Calculated properties

| Formula | Space group | Theory | Result |
|---|---|---|---|
| C$_{36}$H$_{36}$Fe$_{2}$O$_{2}$S$_{2}$Sn | P1 | r2SCAN+rVV10 shifted to the HSE06 gap | long-wavelength limit of the optical refractive index n$_{∞}$ 1.80; ε$_{inf}$ 3.24; index of refraction at 589 nm 1.83; optical anisotropy Δn in the long-wavelength limit 0.129; optical anisotropy Δn (589 nm) 0.146; V$_{d}$ 32 |
| Ti$_{2}$Mo$_{2}$C$_{3}$ | C2/m | DFT-r2SCAN | real part ε$_{1}$ of the complex permittivity for 633 nm light 5.4; optical dielectric constant (imaginary part, 633 nm) 24 |
| Na$_{2}$MnSe$_{3}$ | C2/m | DFT-r2SCAN | mean Mn spin magnetic moment including the spin polarization it induces 3 Bohr magnetons |
| Ba$_{8}$Bi$_{3}$SbBr$_{4}$ | R-3m | r2SCAN+rVV10 | 5p orbital population per Ba atom (occupied states) 6.0; occupied Ba 5p band center relative to the valence band maximum -13.48 eV; 6s orbital population per Bi atom (occupied states) 1.8; occupied Bi 6s band center relative to the valence band maximum -9.03 eV; 6p orbital population per Bi atom (occupied states) 5.0; occupied Bi 6p band center relative to the valence band maximum -0.51 eV |
| CuPdCl$_{6}$ | C2/m | DFT-HSE06 | computed bandgap 1.3 eV |
| Mn$_{12}$O$_{7}$F$_{17}$ | P1 | r2SCAN+U shifted to the HSE06 gap | real part of the refractive index at 589 nm with the electric field 48° off the b axis 1.72; n at 589 nm along the indicatrix axis 28° from the crystallographic c axis 1.91; real part of the refractive index at 589 nm with the electric field 47° off the b axis 2.79 |
| CuCoV$_{2}$O$_{7}$ | P1 | r2SCAN+U | mean Cu spin magnetic moment including the spin polarization it induces 1 Bohr magnetons; mean Co spin magnetic moment including the spin polarization it induces 3 Bohr magnetons |
| ZrTi$_{2}$In | P4/mmm | DFT-r2SCAN | N(E$_{F}$) 0.70 per eV per atom |
| TlHgBr5 | C2/c | r2SCAN+rVV10 | mean atomic volume 34 Å^3/atom |
| CaMg$_{2}$MnS$_{4}$ | I4/mmm | DFT-r2SCAN | bulk modulus 74 GPa |
| TlAlGeO4 | P31c | DFT-r2SCAN | ab-plane effective electron mass 0.85 mₑ; c-axis electron effective mass 0.78 mₑ |
| RbCuPdSe$_{5}$ | P2$_{1}$/m | DFT-r2SCAN | energy above the ground-state hull 0.0 meV per atom; energy of cohesion 3.18 eV atom⁻¹; calculated density 5.21 g/cm^3 |
| Sr$_{4}$In$_{3}$Ge | Pmm2 | DFT-r2SCAN | enthalpy of formation -0.6 eV atom⁻¹ |
| SrSc(PO$_{4}$)$_{2}$ | C2/m | DFT-HSE06 | maximum absolute site-projected moment within O spheres 0.26 Bohr magnetons |
| CuAu | Pmma | DFT-r2SCAN | Cu 3d projected DOS at the Fermi level (states/eV per Cu atom) 0.10; Au 5d projected DOS at the Fermi level (states/eV per Au atom) 0.092 |
| In$_{2}$Ga$_{7}$ | P-31m | DFT-r2SCAN | λ at the reflectance dip 660 nm; reflectivity at the dip 76 % |
| C$_{12}$H$_{12}$Br$_{2}$MnN$_{4}$O$_{2}$ | C2/c | r2SCAN+rVV10 shifted to the HSE06 gap | refractive index at 589 nm approximately along c* 1.79; b-axis refractive index at 589 nm 1.89; RI at 589 nm (vibration direction 3° from a) 2.04 |
| Ta$_{3}$TeI$_{4}$Br$_{3}$ | P3m1 | r2SCAN+rVV10 | energy separation between the two highest valence bands 0.00 eV |
| TiRhIrCu | F-43m | DFT-r2SCAN | ⟨q$_{Bader}$⟩(Ti) 1.59 e; ⟨q$_{Bader}$⟩(Rh) -0.62 e; ⟨q$_{Bader}$⟩(Ir) -1.11 e; ⟨q$_{Bader}$⟩(Cu) 0.14 e |
| Ag₂RuF₆ | P4₂/mnm | DFT-r2SCAN | avg. Bader vol. (Ag) 20.4 Å3; avg. Bader vol. (Ru) 10.8 Å3; avg. Bader vol. (F) 14.7 Å3 |
| CsK2PuI6 | R3 | r2SCAN+rVV10 | energy above the ground-state hull 60 meV per atom; energy of cohesion 3.08 eV atom⁻¹; calculated density 4.07 g/cm^3; SOC-corrected formation energy -1.546 eV atom⁻¹ |
| CaFeZrNbO$_{7}$ | Cc | r2SCAN+U | electron DOS effective mass 17 mₑ; N$_{c}$ at 300 K 1.8e+21 per cm³; CB1–CB2 separation within the CBM spin channel 0.00 eV; hole effective mass m$_{h}$* 2.8 mₑ; density of states effective mass of holes 5.5 mₑ; valence-band effective DOS at 300 K 3.2e+20 per cm³ |
| LaTa$_{2}$N$_{4}$ | Cmcm | DFT-r2SCAN | spectral width of the hyperbolic regime 0.67 eV; average interband contribution to Im(ε) in the 800–2500 nm range 3.9 |
| C6H18N2O6P2 | P21/c | r2SCAN+rVV10 | energy separation between the two highest valence bands 0.00 eV |